According to r²SCAN with the coupling to phonons, rhombohedral Tc7N in R-3 (spin-orbit: if heavy) has a Sommerfeld coefficient γ (r2SCAN, SOC-corrected where applicable) of 28.22 mJ/(mol K²).